First-principles data

[r²SCAN+rVV10 with HSE06 band edges] Mg3CdTe4 (P-43m), Ca on Cd's site, an ordered alloy, in the growth that favours it most, with chemical potentials relative to the elements of -2.79 eV for Ca and 0 eV for Cd (remark: not checked against measurements): ΔEf(q = +2) with the Fermi energy at the VBM = 1.69 eV, ΔEf(q = 0) with the Fermi energy at the VBM = 0.86 eV, formation energy ΔEf with the Fermi level at the center of the bandgap = 0.86 eV
[r²SCAN+rVV10 with HSE06 band edges] cristobalite-like GeSe2 (I-42d), interstitial Ti, in the growth that favours it most, with chemical potentials relative to the elements of -3.09 eV for Ti (remark: a lower state may be missing; not checked against measurements): ΔEf(q = -4) with the Fermi energy at the VBM = 11.13 eV, formation energy ΔEf with the Fermi level at the center of the bandgap = 2.75 eV